SiO2, recoiling O atom, α-quartz structure, bonded to 2 Si, 180-atom cell at 0 K, kicked along [0.1 0.09 -0.19 1], 54° from pointing at a bonded neighbour, on a line that passes 1.3 Å from the Si atom 1.0 Å ahead, one trajectory after a recoil of 15.7 eV | r²SCAN molecular dynamics | recoil atom displacement after 2.45 fs: 0.33 Å | recoil atom displacement after 4.09 fs: 0.54 Å | recoil atom displacement after 5.8 fs: 0.73 Å | recoil atom displacement after 8.6 fs: 1.02 Å | recoil atom displacement after 12.76 fs: 1.40 Å | recoil atom displacement after 18.91 fs: 1.83 Å
hexagonal Bi2CuZr6 (P-62m, hexagonal), cell and coordinates from the r²SCAN meta-GGA | DFT (r2SCAN) | average carrier speed at the Fermi level: 3.03 ×10⁵ m/s
interstitial oxygen in amorphous indium gallium oxide (In:Ga = 1:5), at the position where it settles into a peroxide moiety at charge 0, one O bridging Ga atoms at 1.99 and 2.07 Å, the other bridging Ga atoms at 1.88 and 2.34 Å | DFT (r2SCAN) (remark: a learned potential made the glass; not checked against measurements, and a related check on crystals missed; the RPA puts such levels lower in energy; one site in one model) | charge-state transition level (0/2−) under the CBM: 1.75 eV
rutile GeO2 (P42/mnm), Cl on O's site, charge +1, no free-carrier scattering, 1e20 defects/cm³, averaged over directions | HSE06 (partly with r²SCAN force constants) + T-matrix and Boltzmann transport (remark: the same calculation in r2SCAN missed its lab check on dopants that give free carriers; the defect's scattering is probably a little low; rough, as an atom is too loosely held to be harmonic) | phonon thermal conductivity at 300 K with defect-induced force-constant changes but no mass difference: 41.7 W m-1 K-1
cubic AlNi (Pm-3m, cubic) | DFT (r2SCAN) (remark: not checked against measurements) | area-normalized bulk ballistic conductance G_bal/A along [001] at 300 K: 0.988 ×10¹⁵ S/m²
cyclo[CCHCH2CHCHCH] surface species on cobalt (0001) | optB88-vdW//rev-vdW-DF2 (remark: the same calculation in rev-vdW-DF2 missed its lab check) | formation energy relative to CH4(g) and H2(g): 5.90 eV
5-layer stack of WSe2 in AbA BcB AbA BaB CbC stacking, stacking written from the bottom layer up, anion sites capitalized | optB86b-vdW (remark: not checked against measurements) | in-plane lattice parameter a constrained to the monolayer value: 3.297 Å | per-interface interlayer cohesive energy: 24.98 meV/Å² | electrostatic potential offset between vacuum plateaus (top minus bottom): 50.8 mV | vertical electric polarisation P_2D (upwards taken as positive): 0.450 pC/m
dissociation of adsorbed RuH2(PF3)2 into adsorbed RuH2(PF3) and PF3 on the Al-terminated RuAl(100) surface precovered with 7.4 aluminum atoms per nm², surface cell area 1.07 nm² | optB88-vdW//rev-vdW-DF2 (remark: the same calculation in rev-vdW-DF2 missed its lab check on clean surfaces' barriers) | activation energy from the adsorbed reactant: 1.09 eV | activation barrier for the back reaction starting from separately adsorbed products: 0.89 eV | transition-state destabilization relative to the clean surface, both energies referenced to the gas (positive = less stable): -0.08 eV
a-InGaZnO4 functionalized with OH at 6.9 groups/nm², surface Ga atom (bonded to 4 O, and to N of the adsorbate; 0.8 Å below the adsorbate-free surface's top heavy atom) beside reacted Sn(NMe2)4 (turned into C8H25N4Sn (with H from the slab, on Ga and O)), at a coverage of 0.86/nm² | r²SCAN on r²SCAN+rVV10 geometries (remark: one small patch, and a learned potential made the glass; the surface is metastable, as it has a lower form; other products may be lower) | ground-state partial charge on Ga from Bader analysis: 1.90 e | Bader atomic charge q(Ga) in the core-hole final state, hole charge counted: 2.28 e
zinc blende BP, carbon atom occupying a phosphorus lattice site (C_{P}), best-case growth conditions for incorporation, μ_C = 0 eV and μ_P = -0.7 eV with the elemental standard states as zero | r²SCAN with HSE06 band edges (remark: not checked against measurements) | formation energy at the VBM for charge state -1: 2.46 eV | ΔHf (EF = E_VBM + Eg/2): 1.48 eV
the third transition state in the aqueous cleavage of the Ga-O bond of Ga(OH)2(H2O)-OSi(OH)3 (a cluster model of a silicate of Ga) by HF with H3O⁺, 3 further explicit waters, etchant at 1 mol/L, its parts already together, a path on which the metal first binds the new group; at this point: Ga-O breaks | B3LYP-D4/C-PCM | Ga–O distance to the leaving group: 2.589 Å | imaginary frequency (absolute value): 76 cm-1
unsaturated bond on a C atom bonded to three Si atoms, close to the interface of Al2O3 on 4H-SiC(0001), 1.0 Å into the 4H-SiC from interface 2, the C face, (000-1), of 4H-SiC against Al2O3, total charge 0, reaction: among the atoms of C• + H2, a step that breaks C-H and Al-H and forms C-H, Al-H and Al-H | RPBE (remark: one path at one site in one model; a more direct path may be much lower; an end point may not be fully relaxed; more than one step, with one saddle converged; the same calculation in HSE06 missed its lab check) | TS energy referenced to the separated reactants, neutral dangling bond and gas-phase H2: 1.96 eV
(Mg, Ti) co-doped layered hexagonal AlN with 25% Mg and 25% Ti on the cation sites, layers held flat, unstressed, disorder represented by a single Al24Mg12Ti12N48 quasirandom cell | DFT-LDA (remark: not checked against measurements) | unit-cell parameter a: 3.386 Å | unit-cell edge c: 4.159 Å
gas-phase dissociative ionization e⁻ + GaH2Et → GaHEt + H⁺ + 2 e⁻ | CCSD(T)//ωB97X-D3(BJ) (remark: not checked against measurements) | thermochemical threshold at 0 K: 17.03 eV
amorphous Si3N4, surface groups: 4.3 NH2/nm² + 4.3 NH/nm², bis(ethylbenzene)molybdenum adsorbed on a full inhibitor layer of butanal (bound by butanal → C4H8O*; 0.9 per nm²), 1.16 nm² supercell | r²SCAN+rVV10 (remark: crowded by its periodic images; one patch of a glass that a learned potential made; the slab has a lower form) | shortest C–H distance between the molecule and the surface (C in the molecule, H in the surface): 2.28 Å | vertical position of the precursor's Mo atom relative to the topmost non-hydrogen atom of the unperturbed layer, positive above: -1.4 Å | sum of the Bader net atomic charges over the adsorbed molecule: 0.00 e
reaction Ru(dmpd)2* → Ru(CH3C(CH)CHC(CH2)CH3)(dmpd)* + H* on Ru(0001) precovered with 5.0 H per nm², 1.59 nm² cell, dmpd: 2,4-dimethylpentadienyl | r²SCAN+rVV10//rev-vdW-DF2 (remark: the same calculation in rev-vdW-DF2 missed its lab check on clean surfaces' barriers; the search may have missed a lower arrangement of the layer; the barrier may be too low, as DFT didn't follow the whole path; any barrier to entering the layer is left out; no saddle, as the path falls straight to the products; the top lies below the separated reactants or products) | top of the proposed energy profile, with the gas-phase reactant as the zero of energy: -1.36 eV
rhombohedral YOF (R-3m), interstitial As | G0W0@r²SCAN + r²SCAN relaxation energies (remark: a lower state may be missing; the guest may have taken a host atom's site; the host's gap may be too narrow; not converged with the cell's size; not checked against measurements) | charge-state transition level (1−/3−) referenced to the VBM: 4.86 eV
diamond cubic Si (Fd-3m), B on Si's site next to interstitial Cr, in its lowest form at each charge | DFT (r2SCAN) | relaxation volume in charge state 0: -9.6 Å3 | formation energy sensitivity to equibiaxial tensile strain in the (001) plane for the defect with charge 0, ∂E_form/∂ε: 74 meV/% | dE_f/dε for uniaxial stress ∥ [110] (ε > 0 in tension, q = 0, min. over orientations): 25 meV/% | strain sensitivity of the defect formation energy under [110] uniaxial tensile stress, signed maximum over orientations (q = 0): 44 meV/%
antipolar orthorhombic (Pbca) HfO2 with Zr on 25% of the cation sites, stress-free, one quasi-random Hf24Zr8O64 cell | DFT (PBEsol) (remark: not checked against measurements) | energy above the polar orthorhombic phase (Pca2_1): -15.3 meV per formula unit
the reaction MoHI3* → MoI3* + H* on Mo(110) | RPBE//rev-vdW-DF2 | activation energy from the adsorbed reactant: 0.32 eV
the third transition state in the aqueous cleavage of the Ge-O bond of GeCl(OH)2-OGeH3 (a cluster model of GeO2) by H2O2 (keeping its O-O bond), 3 further explicit waters, etchant at 1 mol/L, associative path; at this point: Ge-O breaks | B3LYP-D4/C-PCM | Ge–O distance to the leaving group: 2.545 Å | imaginary frequency (absolute value): 66 cm-1
elementary step O2_ads → 2 O_ads at the Si-terminated Mo5Si3(110) surface | r²SCAN+rVV10//rev-vdW-DF2 (remark: the same calculation in rev-vdW-DF2 missed its lab check; it probably has a faster way to split) | activation energy from the adsorbed reactant: 0.10 eV | ETS − E(gas-phase reactant): -2.66 eV
the gas-phase ion-pair formation e⁻ + SnMe3(vinyl) → SnMe2(vinyl)⁺ + CH3⁻ + e⁻ | r²SCAN-D4//ωB97X-D3(BJ) (remark: not checked against measurements) | thermochemical threshold at 0 K: 9.14 eV
cubic AlRh (Pm-3m, cubic), C at a vacancy trap on the Al sublattice, C uptake from CH4 with H2 evolution, at a site bordered by 1 Al and 4 Rh, counting the cost of creating the vacancy by moving one Al to its elemental phase | DFT (r2SCAN) (remark: not checked against measurements) | solution energy without ZPE correction: 7.36 eV | ZPE-corrected solution energy: 6.78 eV
Ag + Os system (two neutral atoms in free space), lowest potential curve found, separated-atom asymptote set to zero | scalar-relativistic LDA (remark: not checked against measurements) | V(r = 0.4 Å): 7953.5 eV | V(r = 0.45 Å): 5498.3 eV | V(r = 0.5 Å): 3903.6 eV | V(r = 0.6 Å): 2121.1 eV | V(r = 0.7 Å): 1212.6 eV | V(r = 0.8 Å): 704.8 eV
amorphous ternary oxide containing indium and gallium in a mole ratio of 3 to 1, In atom (bonded to 5 O; to 6 O without the defect; 2.41 Å from the defect) at an O vacancy (charge +2; the missing O was bonded to 3 In and 1 Ga; nearest metals In at 2.4 Å, In at 2.4 Å, In at 2.7 Å, Ga at 3.0 Å and Ga at 3.5 Å) | HSE06 on r²SCAN geometries (remark: such values missed their lab check, which had only other elements; a learned potential made the glass; includes a lasting rearrangement of the glass) | ¹¹⁵In nuclear quadrupole coupling constant (C_Q): -260 MHz
gas-phase reaction NHBr2 → NBr2 + H | a collision-limit estimate on ωB97M(2)//PBE0-D3(BJ) (remark: not checked against measurements) | log10 of the upper limit to the high-pressure-limit rate constant (s⁻¹) at 200 °C: -21.9 | log10 of the upper limit to the high-pressure-limit rate constant (s⁻¹) at 300 °C: -15.2 | log10 of the upper limit to the high-pressure-limit rate constant (s⁻¹) at 400 °C: -10.5
CH3C(N)NC(CH2)CH2 adsorption on Ni-terminated δ-Ni2Si(100), axes ordered b < a < c | r²SCAN+rVV10//rev-vdW-DF2 (remark: the same calculation in rev-vdW-DF2 missed its lab check) | energy of formation from CH4(g), NH3(g) and H2(g): 5.70 eV
monoclinic ZrHfO4 (Pc, monoclinic), hafnium vacancy (V_{Hf}), polar orthorhombic phase, Hf and Zr in alternate (001) planes, charge -2, atom: O with 1 O at 1.48 Å and 1 Zr at 2.13 Å, 1.7 Å from the defect | PBEsol ΔSCF on r²SCAN geometries (remark: such values missed their lab check) | O 1s BE shift referenced to the same crystallographic site in the pristine host: 1.03 eV | O 1s core-level shift with respect to the site-averaged pristine bulk value: 0.80 eV
VSi2 (P6222), stoichiometric crystal | PBEsol + transition-state theory with r²SCAN vibrations (remark: the same calculation in r2SCAN missed its lab check on diffusion in compounds; leaves out a mechanism that could be faster; a lower path may exist) | activation energy for net-transport (non-tracer) diffusion of whole formula units along the c axis at 300 °C: 6.91 eV | lg(D∥c/(cm²/s)) for net, non-tracer transport of complete formula units, T = 100 °C: -90.9 | lg(D∥c/(cm²/s)) for net, non-tracer transport of complete formula units, T = 300 °C: -58.4 | lg(D∥c/(cm²/s)) for net, non-tracer transport of complete formula units, T = 400 °C: -49.3
the 180° domain wall on (110) in polar orthorhombic (Pca21) ZrO2, with the tetragonal pattern kept and the polar layers in register | HSE06 on r²SCAN+rVV10 geometries (remark: not checked against measurements) | areal energy density of the domain wall: 254.6 mJ/m² | Eb for whole-wall migration by one step, oxygen staying within its cation tetrahedron: 35.9 mJ/m²
a single Cu adatom at an A step (with a square microfacet), with Ti in every second site of its edge, of Cu(111) | transition-state theory on RPBE with PBEsol's prefactor (remark: the same calculation in r2SCAN+rVV10 missed its lab check on barriers; the added element's arrangement is assumed) | hop frequency per pathway for crossing the descending step at 25 °C: 2.6e+07 s⁻¹ | hop frequency per pathway for crossing the descending step at 100 °C: 2.7e+08 s⁻¹ | hop frequency per pathway for crossing the descending step at 250 °C: 3.8e+09 s⁻¹ | hop frequency per pathway for crossing the descending step at 400 °C: 1.7e+10 s⁻¹